NiHfH3 [#63] by r2SCAN => G 75 GPa, elastic modulus 197 GPa